Computed values

r²SCAN run on diamond (C) finished: harmonic mean of the directional hole effective masses = 0.321 m_e; vs expt.: hole mass 1.1 m_e (diamond, single crystal, effective mass from Hall data, natural p-type, Hall measurements)
optB88-vdW run on cubic BAs (F-43m), -0.8% equibiaxial strain in (111) finished: harmonic mean of the directional hole effective masses = 0.240 m_e, strain energy = 1.962 meV atom⁻¹, mean in-plane stress σ_∥ (positive = tensile) = -2.849 GPa
GGA-PBEsol run on half-Heusler HfPtGe, +2.4% [001] uniaxial strain, lateral dimensions fixed finished: harmonic mean of the directional hole effective masses = 0.289 m_e, strain energy = 6.475 meV atom⁻¹, longitudinal stress in uniaxial tension (+) or compression (−) = 5.078 GPa
PBE+D3(BJ) run on 3C-SiC (F-43m), -2.4% uniaxial strain along [110], other dimensions held finished: harmonic mean of the directional hole effective masses = 0.516 m_e, strain energy = 10.17 meV atom⁻¹, longitudinal stress in uniaxial tension (+) or compression (−) = -13.17 GPa; vs expt.: unstrained SiC (3C, F-43m): hole mass 0.45 m_e
r²SCAN run on NaTaN2 (R-3m), -2.4% biaxial strain in the (11-20) plane, other dimensions held finished: harmonic mean of the directional hole effective masses = 0.360 m_e, strain energy = 16.96 meV atom⁻¹, mean in-plane stress σ_∥ (positive = tensile) = -9.905 GPa
GGA-PBE run on magnesite (MgCO3) finished: harmonic mean of the directional hole effective masses = 3.334 m_e
WC run on hexagonal diamond Si (P63/mmc), under 4 GPa pressure (remark: doubtful: the gap is so narrow that the bands may be inverted) finished: harmonic mean of the directional hole effective masses = 0.272 m_e; vs expt.: Si (Fd-3m) at ambient pressure: hole mass 0.49 m_e (300 K)
mBJ run on rhombohedral B2AsSb (R3m) finished: harmonic mean of the directional hole effective masses = 0.245 m_e
GGA-PBEsol run on T2-MgAl2C2 finished: harmonic mean of the directional hole effective masses = 0.607 m_e, Hill-averaged shear modulus G_H = 94.98 GPa, Young's modulus E in the Hill approximation = 231.9 GPa, c11 = 337.9 GPa, c12 = 90.09 GPa
GFN1-xTB (tight binding) run on BN (F-43m), -3% biaxial strain in the (110) plane finished: harmonic mean of the directional hole effective masses = 0.755 m_e, strain energy = 35.36 meV atom⁻¹, mean in-plane stress σ_∥ (positive = tensile) = -33.72 GPa
RPBE run on zinc-blende InP (F-43m), -0.75% equibiaxial strain in (001) finished: harmonic mean of the directional hole effective masses = 0.095 m_e, strain energy = 0.890 meV atom⁻¹, mean in-plane stress σ_∥ (positive = tensile) = -0.642 GPa; vs expt.: unstrained InP (F-43m): hole mass 0.4 m_e (averaged)
GGA-PBEsol run on trigonal InAl2PAs2 (P3m1), in the GaAl2PAs2 lattice finished: harmonic mean of the directional hole effective masses = 0.230 m_e
PBE+D3(BJ) run on cubic InB3N4 (P-43m) finished: harmonic mean of the directional hole effective masses = 1.001 m_e
GGA-PBEsol run on tetragonal ordered Ge0.75Si0.25 (P-4m2) (remark: doubtful: the gap is so narrow that the bands may be inverted) finished: harmonic mean of the directional hole effective masses = 0.085 m_e
GGA-PBE run on trigonal MgCdHgS3 (P3m1) finished: harmonic mean of the directional hole effective masses = 0.279 m_e
r²SCAN run on wurtzite ZnO (P63mc), +1.2% equibiaxial strain in (0001) finished: harmonic mean of the directional hole effective masses = 0.552 m_e; vs expt.: unstrained ZnO (wurtzite, P63mc): hole mass 0.6 m_e (298 K)
GGA-PBEsol run on monoclinic YIn2Cu3O6 (C2/m) (remark: doubtful) finished: harmonic mean of the directional hole effective masses = 4.077 m_e
LDA run on antifluorite Na2Se (Fm-3m) (remark: doubtful) finished: harmonic mean of the directional hole effective masses = 0.694 m_e
GGA-PBEsol run on tetragonal SnZrSe4 (I-4) (remark: doubtful) finished: harmonic mean of the directional hole effective masses = 0.648 m_e
AM05 run on spinel Mg2GeO4, +2.25% (001) biaxial strain, out-of-plane dimension fixed (remark: doubtful) finished: harmonic mean of the directional hole effective masses = 0.898 m_e
r²SCAN run on trigonal CaMg2As2 (P-3m1) finished: harmonic mean of the directional hole effective masses = 0.287 m_e
revPBE+D3(BJ) run on zinc-blende ZnS (F-43m), +1.6% biaxial strain in the (001) plane, other dimensions held finished: harmonic mean of the directional hole effective masses = 0.371 m_e; vs expt.: unstrained ZnS (zincblende, F-43m): hole mass 0.59 m_e (300 K)
LDA run on rhombohedral ordered Sc0.5Ga0.5N (R-3m), under 4 GPa pressure finished: harmonic mean of the directional hole effective masses = 0.652 m_e
SCAN run on tetragonal ZrGeO4 (I41/a) (remark: doubtful) finished: harmonic mean of the directional hole effective masses = 1.472 m_e
GGA-PBE run on Al3P2Sb (I-4m2) (remark: doubtful) finished: harmonic mean of the directional hole effective masses = 0.269 m_e
GGA-PBE run on cubic perovskite CsHgF3 (Pm-3m), under 5 GPa pressure (remark: doubtful) finished: harmonic mean of the directional hole effective masses = 0.756 m_e
PBE+D3(BJ) run on MgO (Fm-3m) finished: harmonic mean of the directional hole effective masses = 0.860 m_e
LDA+U run on tetragonal TiSiO4 (I-4), in the GeSiO4 lattice (remark: doubtful) finished: harmonic mean of the directional hole effective masses = 4.499 m_e
GLLB-SC run on tetragonal InAl2BN4 (P-42m), uniaxial strain ε = -2% along [001] finished: harmonic mean of the directional hole effective masses = 0.577 m_e
PBEsol+D3(BJ) run on trigonal GaAl2P2As (P3m1), +2% equibiaxial strain in (0001) finished: harmonic mean of the directional hole effective masses = 0.269 m_e, strain energy = 9.285 meV atom⁻¹, mean in-plane stress σ_∥ (positive = tensile) = 3.483 GPa
GGA-PBE run on cubic BeHg3S4 (P-43m) finished: harmonic mean of the directional hole effective masses = 0.888 m_e
LDA run on FeAs2 (Pnnm), -1.5% uniaxial strain along [100] (remark: doubtful: the gap is so narrow that the bands may be inverted) finished: harmonic mean of the directional hole effective masses = 1.682 m_e